gaseous Ge(CH2Ph)Cl3, name: (benzyl)trichlorogermane / ωB97M-V//ωB97X-D3(BJ) / Cl 3p share of the extra electron's orbital in the relaxed anion: 40 % / Ge 4s share of the extra electron's orbital in the relaxed anion: 25 % / Ge 4p share of the extra electron's orbital in the relaxed anion: 22 % / C 2p share of the extra electron's orbital in the relaxed anion: 8 % / root-mean-square radius of the extra electron's orbital in the relaxed anion: 2.2 Å
gaseous Sn(nBu)Cl3, name: butyltrichlorotin / ωB97M-V//ωB97X-D3(BJ) / Cl 3p share of the extra electron's orbital in the relaxed anion: 36 % / Sn 5s share of the extra electron's orbital in the relaxed anion: 28 % / Sn 5p share of the extra electron's orbital in the relaxed anion: 24 % / C 2p share of the extra electron's orbital in the relaxed anion: 6 % / root-mean-square radius of the extra electron's orbital in the relaxed anion: 2.3 Å
gaseous GeCl3(NHMe), name: trichloro(methylamino)germane / ωB97M-V//ωB97X-D3(BJ) / Cl 3p share of the extra electron's orbital in the relaxed anion: 45 % / Ge 4s share of the extra electron's orbital in the relaxed anion: 28 % / Ge 4p share of the extra electron's orbital in the relaxed anion: 19 % / root-mean-square radius of the extra electron's orbital in the relaxed anion: 2.2 Å
gaseous Si(nPr)Cl3, name: trichloro(propyl)silane / ωB97M-V//ωB97X-D3(BJ) / Cl 3p share of the extra electron's orbital in the relaxed anion: 35 % / Si 3p share of the extra electron's orbital in the relaxed anion: 30 % / Si 3s share of the extra electron's orbital in the relaxed anion: 25 % / share of the extra electron's orbital in the relaxed anion that lies outside the free atoms' occupied shells: 5 % / root-mean-square radius of the extra electron's orbital in the relaxed anion: 2.1 Å